{"formula": "elementary step Mo(PF2)2(PF3)3* + * → Mo(PF2)(PF3)3* + PF2* on Mo(110)", "xc": "r2SCAN+rVV10//rev-vdW-DF2", "remark": "this method puts whole depositions too far uphill; a bond is so stretched that an adsorbate may be little more than its pieces", "ΔE of reaction with adsorbates at infinite separation [eV]": -0.05}
{"formula": "clean Ru(0001) surface", "case": "reaction CF3C2H4SH → C3H4F3S* + H* (by C-H scission), 1.01 nm² periodic slab model", "xc": "r2SCAN+rVV10", "remark": "not checked against measurements", "reaction energy with the products still adsorbed and the surface annealed, referenced to the separated reactants [eV]": -2.29}
{"formula": "H-terminated 4H-SiC(0001) (one H per surface Si atom)", "case": "etch step F2(g) → F (on the site's neighbour H) + F (on the site's own Si), with the surface's Si-H parted, which frees HF (the first reaction of F2 near the Si-C back bond of (*C)3SiH), lateral cell size: 0.98 nm²", "xc": "HSE06-D3(BJ)//r2SCAN+rVV10", "remark": "not checked against measurements; on the hexagonally stacked one of this polytype's two terraces", "energy change on forming the product from the separated reactants [eV]": -7.24}
{"formula": "the reaction Ni(CH3C(CH2)CH3)(tmeda)Cl* → Ni(tmeda)Cl* + CH3C(CH2)CH3* on Al/Ni-terminated NiAl(110)", "case": "tmeda: tetramethylethylenediamine", "xc": "rev-vdW-DF2", "remark": "this method puts whole depositions too far uphill", "ΔE of reaction with adsorbates at infinite separation [eV]": -1.10}
{"formula": "otherwise clean silicon (001)-(2×1) surface", "case": "reaction SbH* → Sb* + H* (decomposition of an adsorbed fragment; the group's H moves to a surface Si atom that is two bonds from its site) bridging the two atoms of one dimer (Si and Si), 2.36 nm² simulation cell", "xc": "rev-vdW-DF2//r2SCAN+rVV10", "remark": "not checked against measurements", "energy of reaction [eV]": -0.44}
{"formula": "CHCHCHCHCHO* → CHCHCHCCHO* + H* on Ir(111)", "xc": "r2SCAN+rVV10//rev-vdW-DF2", "remark": "not checked against measurements", "ΔE of reaction with adsorbates at infinite separation [eV]": -0.26}
{"formula": "reaction chain-C6* → CCCCC* + C* on Si-terminated IrSi(011) (axes b < a < c)", "case": "chain-C6: a chain of bare carbon atoms", "xc": "rev-vdW-DF2", "remark": "not checked against measurements", "ΔE of reaction with adsorbates at infinite separation [eV]": 1.15}
{"formula": "clean W(110) surface", "case": "reaction AlMe3 → AlMe2* + Me* (AlMe3 = trimethylaluminium) at a full inhibitor layer of acetic acid (bound by AcOH → C2H3O2* + ½ H2; 7.4 per nm²), less one molecule per cell,, 1.48 nm² periodic slab model", "xc": "optB88-vdW//r2SCAN+rVV10", "remark": "not checked against measurements; the inhibitors move aside, over an unknown barrier", "energy change of reaction from isolated reactants to adsorbed products [eV]": 1.00}
{"formula": "reaction SiH4* → SiH3* + H* on Si-terminated tetragonal MoSi2(112) precovered with 4.0 N(CH3)2 per nm²", "case": "periodic surface cell of 1.24 square nanometres", "xc": "rev-vdW-DF2", "remark": "not checked against measurements; an adsorbed state may be short-lived", "ΔE of reaction with adsorbates at infinite separation [eV]": -0.41}
{"formula": "reaction ScCp2* + AlH(CH3)2Cl* → Sc(CH3)Cp2* + AlH(CH3)Cl* on Al/Sc-terminated Al3Sc(111)", "xc": "RPBE//rev-vdW-DF2", "remark": "this method puts whole depositions too far uphill", "ΔE of reaction with adsorbates at infinite separation [eV]": 0.46}
{"formula": "amorphous Al2O3 film surface with an areal OH density of 7.2/nm²", "case": "reaction [CHO2]* + Mo(CO)6 → [CHO2]Mo(CO)5* + CO at a full inhibitor layer of HCOOH (bound by HCOOH + OH* → CHO2* + H2O; 4.5 per nm²), less one molecule per cell,, 1.11 nm² periodic slab model", "xc": "HSE06-D3(BJ)//r2SCAN+rVV10", "remark": "not checked against measurements; one patch of a glass that a learned potential made; the slab has a lower form", "energy change of reaction from isolated reactants to adsorbed products [eV]": 0.09, "overall reaction energy, separated reactants to separated products [eV]": 0.11}
{"formula": "RhCl(CO)2* + AlH2* → Rh(CO)2* + AlH2Cl* step on the (110) surface of RhAl with mixed Al/Rh termination", "xc": "optB88-vdW//rev-vdW-DF2", "remark": "this method puts whole depositions too far uphill", "ΔE of reaction with adsorbates at infinite separation [eV]": -1.27}
{"formula": "amorphous Si3N4 with 4.3 NH2 and 4.3 NH per nm²", "case": "reaction Mo(NtBu)2(NMe2)2 → MoC12H30N4* (in which the surface's N-Si bond parts; Mo(NtBu)2(NMe2)2 = bis(tert-butylimido)bis(dimethylamido)molybdenum), 2.33 nm² cell", "xc": "r2SCAN+rVV10", "remark": "not checked against measurements; its edge-sharing tetrahedra may be unusually reactive; one patch of a glass that a learned potential made; other bonds change too; the slab has a lower form", "reaction energy with the products still adsorbed and the surface annealed, referenced to the separated reactants [eV]": -1.83}
{"formula": "the reaction CH3NH2* → CH3* + NH2* on Si-terminated TaSi2(10-12)", "xc": "optB88-vdW//rev-vdW-DF2", "remark": "not checked against measurements", "ΔE of reaction with adsorbates at infinite separation [eV]": -1.18}
{"formula": "methylated amorphous SiO2 with 2.8 × 10¹⁴ Si-CH3/cm² and 1.4 × 10¹⁴ OH/cm² (SiOCH model)", "case": "reaction O-[C3H9Si]* + Hf(NMe2)4 → O-Hf(NMe2)3* + [C3H9Si]NMe2 (Hf(NMe2)4 = tetrakis(dimethylamido)hafnium) at a full inhibitor layer of (dimethylamino)trimethylsilane (bound by SiMe3(NMe2) + H* → SiC3H9* + C2H7N; 0.7 per nm²), 1.45 nm² periodic slab model", "xc": "rev-vdW-DF2//r2SCAN+rVV10", "remark": "not checked against measurements; one patch of a glass that a learned potential made; the slab may have a lower form", "energy change of reaction from isolated reactants to adsorbed products [eV]": -0.60, "overall reaction energy, separated reactants to separated products [eV]": -0.56}
{"formula": "reaction Al(N(CH3)2)3* → Al(N(CH3)2)2* + N(CH3)2* on Al-terminated Al3Ta(110)", "xc": "optB88-vdW//rev-vdW-DF2", "remark": "this method puts whole depositions too far uphill", "ΔE of reaction with adsorbates at infinite separation [eV]": -0.01}
{"formula": "biaxially strained Cl-covered Si(001)-(2×1), ε = −3.0%", "case": "reaction Ge (second layer) + Si (top layer) → Ge (top layer) + Si (second layer) (direct exchange between the top two layers; the two bonded atoms swap places directly, with no adatom or vacancy to help), 2.22 nm² simulation cell", "xc": "rev-vdW-DF2//r2SCAN+rVV10", "remark": "not checked against measurements", "energy of reaction [eV]": 0.31}
{"formula": "clean Co(0001) surface", "case": "reaction aniline → NHPh* + H* (by N-H scission), 0.84 nm² periodic slab model", "xc": "r2SCAN+rVV10", "remark": "not checked against measurements", "reaction energy with the products still adsorbed and the surface annealed, referenced to the separated reactants [eV]": -2.14}